First-principles data

r²SCAN run on LiMgBe₃N₃ (R3̄m) finished: ΔHf = -1.12 eV per atom
r²SCAN run on Sc₄Ru₇Ge₆ (Im3̄m) finished: theoretical density = 8.24 g/cm3, signed distance to the hull of all other phases (positive above) = 12 meV atom⁻¹, E_coh = 5.56 eV per atom, electronic DOS g(EF) = 0.67 per eV per atom
r²SCAN run on U₃Fe₂Si₇(110) (Cmmm) finished: γ_surf = 1.57 J m⁻²
TASK run on baddeleyite-type ScOF finished: theoretical smallest vertical gap minus fundamental gap at the TASK level = 0.10 eV
r²SCAN run on Ni5Zn3Ge2 (R-3m) finished: net magnetization = 0.00 μB/atom
r²SCAN run on SrSmAl₆ (P6̄m2) finished: volume per atom = 21.9 Å3/atom
Our DFT code (r²SCAN) run on MoSe₂:Sb (N_Sb = 10^17.5 cm⁻³, T_growth = 1025 °C, anion share = 0.35) (remark: in holes, at the solubility limit) finished: log10 of the doping limit in cm⁻³ = 17.63
RPBE run on Os(0001)-supported Os₃Au overlayer (applied strain −1.5%, 62 °C, 10000 Pa) (remark: counted from water less hydrogen) finished: energy of O* = -0.14 eV
r²SCAN run on AcPdP (I4₁md) finished: ΔHf = -1.37 eV per atom
RPBE run on ScOsSi(101) (Pnma) (remark: on (101), nearest to Os) finished: DFT-RPBE N₂ dissociation barrier starting from the gas-phase molecule = 0.13 eV, RPBE activation energy for N₂* dissociation = 1.12 eV, transition-state energy ETS for dissociative adsorption of N₂ with the RPBE functional = 0.13 eV, final-state energy EFS for N₂ dissociation (adjacent fragments, RPBE) = -1.73 eV
Our DFT code (PBEsol) run on Si: the Si(001) surface with 1 Hf, 1 N and 1 H added, and 1 Si removed, structure 02df02 finished: energy relative to the starting structure = -0.43 eV
PBE run on BaCuP (P6₃/mmc) finished: volume per atom = 23.6 Å3/atom
r²SCAN run on Gd₅Pd₂Bi (I4/mcm) finished: net magnetization = 4.95 μB/atom
r²SCAN run on Li₂CaO₂ (Pnma) finished: ΔHf = -2.35 eV per atom
RPBE run on ThTc2B2 (Fddd), (111) surface (remark: on (111), nearest to B and Tc) finished: DFT-RPBE N₂ dissociation barrier starting from the gas-phase molecule = 0.07 eV, RPBE activation energy for N₂* dissociation = 1.04 eV, transition-state energy ETS for dissociative adsorption of N₂ with the RPBE functional = 0.07 eV, final-state energy EFS for N₂ dissociation (adjacent fragments, RPBE) = -1.77 eV
VASP (PBEsol with hybrid band edges) run on SiGe alloy (Ge fraction: 10%, dopant: Ga, doping level: 10^19.55/cm³, growth temperature: 900 °C) (remark: in holes, at the solubility limit) finished: log10 of the doping limit in cm⁻³ = 19.64